With DD-r2SCANH with spin-orbit coupling, we obtain for Cs2Ti(TeO3)3 (P63/m) an Eg^dir − Eg (DD-r2SCANH) of 0.12 eV.
With DD-r2SCANH with spin-orbit coupling, we obtain for CsBeAsO4 (No. 216) an Eg^dir − Eg (DD-r2SCANH) of 0.00 eV.
With DD-r2SCANH with spin-orbit coupling, we obtain for NaRaSF (P4/nmm) an Eg^dir − Eg (DD-r2SCANH) of 0.00 eV.
Calculations on NaBaAs (P4/nmm) with DD-r2SCANH with spin-orbit coupling yield an Eg^dir − Eg (DD-r2SCANH) of 0.10 eV.
Calculations on RbAlTe2O8 (C2/m) with DD-r2SCANH with spin-orbit coupling yield an Eg^dir − Eg (DD-r2SCANH) of 0.17 eV.
Calculations on cubic SrF2 (Fm-3m) with DD-r2SCANH with spin-orbit coupling yield an Eg^dir − Eg (DD-r2SCANH) of 0.05 eV.
Calculations on BaY2F8 (BYF) (No. 12) with DD-r2SCANH with spin-orbit coupling yield an Eg^dir − Eg (DD-r2SCANH) of 0.07 eV.
Calculations on HfOSe (No. 129) with DD-r2SCANH with spin-orbit coupling yield an Eg^dir − Eg (DD-r2SCANH) of 0.00 eV.